Calculated properties

At the r²SCAN+rVV10 with the gap of HSE06, with independent particles level, Pt2ZrSe4 (I41/a) shows an extinction coefficient κ of the film at a wavelength of 248 nm of 2.33 and a n (film, λ = 248 nm) of 3.08. According to r²SCAN+rVV10, with independent particles, platinum sesquisulfide (Pt2S3) (R-3m) has an extinction coefficient κ of the film at a wavelength of 248 nm of 1.49 and a n (film, λ = 248 nm) of 1.62. According to r²SCAN with the gap of HSE06, with independent particles, Li5Ag3Mg4Ge4Te16 (P-4) has an extinction coefficient κ of the film at a wavelength of 248 nm of 1.63 and a n (film, λ = 248 nm) of 2.76. According to r²SCAN with the gap of HSE06, with independent particles, Zn3TiVN5 (P21) has an extinction coefficient κ of the film at a wavelength of 248 nm of 1.43 and a n (film, λ = 248 nm) of 3.07. According to r²SCAN, with independent particles, MgRuB4 (Pbam) has an extinction coefficient κ of the film at a wavelength of 248 nm of 2.26 and a n (film, λ = 248 nm) of 2.42. At the r²SCAN+U with the gap of HSE06, with independent particles level, Ti3WO8 (P2/m) shows an extinction coefficient κ of the film at a wavelength of 248 nm of 1.56 and a n (film, λ = 248 nm) of 2.22. According to r²SCAN, with independent particles, Hf3O (R-3c) has an extinction coefficient κ of the film at a wavelength of 248 nm of 1.89 and a n (film, λ = 248 nm) of 1.77. At the r²SCAN with the gap of HSE06, with independent particles level, NaLa2BiSeS (P-3m1) shows an extinction coefficient κ of the film at a wavelength of 248 nm of 1.54 and a n (film, λ = 248 nm) of 2.77. According to r²SCAN, with independent particles, MgTi2N3 (P-3m1) has an extinction coefficient κ of the film at a wavelength of 248 nm of 1.52 and a n (film, λ = 248 nm) of 2.79. According to r²SCAN with the gap of HSE06, with independent particles, Mg2SiTe4 (I-4) has an extinction coefficient κ of the film at a wavelength of 248 nm of 1.65 and a n (film, λ = 248 nm) of 2.91. At the r²SCAN with the gap of HSE06, with independent particles level, Zr2NbO2N3 (Cmc21) shows an extinction coefficient κ of the film at a wavelength of 248 nm of 1.11 and a n (film, λ = 248 nm) of 2.70. At the r²SCAN with the gap of HSE06, with independent particles level, Cs4MgZn5Te8 (I222) shows an extinction coefficient κ of the film at a wavelength of 248 nm of 1.59 and a n (film, λ = 248 nm) of 2.79. According to r²SCAN+rVV10 with the gap of HSE06, with independent particles, AgBi8Cu7O8S8 (P-4m2) has an extinction coefficient κ of the film at a wavelength of 248 nm of 1.58 and a n (film, λ = 248 nm) of 2.83. According to r²SCAN with the gap of HSE06, with independent particles, Sn2OIF (Ama2) has an extinction coefficient κ of the film at a wavelength of 248 nm of 1.68 and a n (film, λ = 248 nm) of 2.61. At the r²SCAN+D4 with the gap of HSE06, with independent particles level, Li4Cu2Te3 (P-3m1) shows an extinction coefficient κ of the film at a wavelength of 248 nm of 1.38 and a n (film, λ = 248 nm) of 2.90. At the r²SCAN+rVV10 with the gap of HSE06, with independent particles level, ScHfIrPtSb2 (R3m) shows an extinction coefficient κ of the film at a wavelength of 248 nm of 2.03 and a n (film, λ = 248 nm) of 2.89. According to r²SCAN+rVV10 with the gap of HSE06, with independent particles, AgBi8Cu7O8Se2S6 (Pmm2) has an extinction coefficient κ of the film at a wavelength of 248 nm of 1.59 and a n (film, λ = 248 nm) of 2.77. At the r²SCAN with the gap of HSE06, with independent particles level, Li6Mg2CdSi3Te12 (I-4) shows an extinction coefficient κ of the film at a wavelength of 248 nm of 1.58 and a n (film, λ = 248 nm) of 2.78. According to r²SCAN+rVV10, with independent particles, La3RuN4F (I4/mcm) has an extinction coefficient κ of the film at a wavelength of 248 nm of 1.47 and a n (film, λ = 248 nm) of 2.47. According to r²SCAN with the gap of HSE06, with independent particles, TlSbO2 (Pbcm) has an extinction coefficient κ of the film at a wavelength of 248 nm of 1.67 and a n (film, λ = 248 nm) of 2.69. According to r²SCAN+U with the gap of HSE06, with independent particles, Mn5Ti3Ge2O20 (P2/c) has an extinction coefficient κ of the film at a wavelength of 248 nm of 1.56 and a n (film, λ = 248 nm) of 3.08. At the r²SCAN, with independent particles level, Mg3Ru3Al2B16 (P-62m) shows an extinction coefficient κ of the film at a wavelength of 248 nm of 2.32 and a n (film, λ = 248 nm) of 2.59. According to r²SCAN, with independent particles, ReRuOsB6 (P-3m1) has an extinction coefficient κ of the film at a wavelength of 248 nm of 2.30 and a n (film, λ = 248 nm) of 2.88. According to r²SCAN with the gap of HSE06, with independent particles, InGaMoO6 (P321) has an extinction coefficient κ of the film at a wavelength of 248 nm of 1.87 and a n (film, λ = 248 nm) of 2.09.